Calculated properties

1. (010)-oriented VMo2GeSi5 surface in Cm, No. 8, 6.8 Å film: DFT-PBEsol net spin moment 0.1 μB/atom
2. (100)-oriented Co2Sb surface in P4/nmm, No. 129, 9.3 Å film: DFT-PBEsol net spin moment 0.7 μB/atom
3. ordered CrCl1.5Br1.5, sheet: DFT-PBEsol net spin moment 0.8 μB/atom
4. Ni3Au2 in R-3m, No. 166: DFT-PBE net spin moment 0.3 μB/atom